First-principles data

- C15H13NO5S (space group P-1): r²SCAN+rVV10 C 2p orbital occupancy per atom 2.8, occupied C 2p band center relative to the valence band maximum -5.04 eV, H 1s orbital occupancy per atom 0.7, occupied H 1s band center relative to the valence band maximum -5.78 eV, O 2p orbital occupancy per atom 4.4, occupied O 2p band center relative to the valence band maximum -3.74 eV
- Mn3SrGe2 (space group P63/mmc): r²SCAN Mn 3d orbital occupancy per atom 5.6, manganese 3d band centre (filled states only, Fermi level at zero) -3.38 eV, Ge 4s orbital occupancy per atom 1.6, germanium 4s band centre (filled states only, Fermi level at zero) -8.77 eV, Ge 4p orbital occupancy per atom 3.8, germanium 4p band centre (filled states only, Fermi level at zero) -2.67 eV
- C10H12CuN8S2 (space group P21/c): r²SCAN+rVV10 H 1s orbital occupancy per atom 0.7, occupied H 1s band center relative to the valence band maximum -6.27 eV, S 3p orbital occupancy per atom 4.3, occupied S 3p band center relative to the valence band maximum -1.94 eV
- Rh3GaSr8O16 (space group I-42m): r²SCAN O 2p orbital occupancy per atom 5.1, oxygen 2p band centre (filled states only, Fermi level at zero) -2.77 eV
- CrFr4Po4 (space group I-42m): r²SCAN+rVV10 Cr 3d orbital occupancy per atom 4.8, occupied Cr 3d band center relative to the valence band maximum -1.78 eV, Po 6p orbital occupancy per atom 4.9, occupied Po 6p band center relative to the valence band maximum -1.01 eV
- Cd2HgCs3Br9 (space group P-3m1): r²SCAN+rVV10 Cs 5p orbital occupancy per atom 6.0, occupied Cs 5p band center relative to the valence band maximum -6.74 eV, Hg 5d orbital occupancy per atom 10, occupied Hg 5d band center relative to the valence band maximum -5.81 eV, Cd 4d orbital occupancy per atom 10, occupied Cd 4d band center relative to the valence band maximum -7.54 eV
- GaTa3 (space group Cmcm): r²SCAN Ta 5d orbital occupancy per atom 4.0, tantalum 5d band centre (filled states only, Fermi level at zero) -2.13 eV, Ga 4s orbital occupancy per atom 1.1, gallium 4s band centre (filled states only, Fermi level at zero) -7.49 eV, Ga 4p orbital occupancy per atom 2.5, gallium 4p band centre (filled states only, Fermi level at zero) -3.18 eV
- SnNiZr10Sb4 (space group I422): r²SCAN Zr 4d orbital occupancy per atom 3.2, zirconium 4d band centre (filled states only, Fermi level at zero) -1.67 eV, Ni 3d orbital occupancy per atom 8.7, nickel 3d band centre (filled states only, Fermi level at zero) -1.91 eV, Sn 5s orbital occupancy per atom 1.3, tin 5s band centre (filled states only, Fermi level at zero) -8.28 eV